Calculated properties

DFT-LDA run on Ni7Co (No. 166) finished: calculated bandgap energy = 0.00 eV
r²SCAN run on Mo2InGaO8 (Imm2) finished: calculated bandgap energy = 0.00 eV